Simulation summary

Na6RuF12 (P-1) / r²SCAN / effective electron mass at 16° to the [1−11] direction: 37 m_e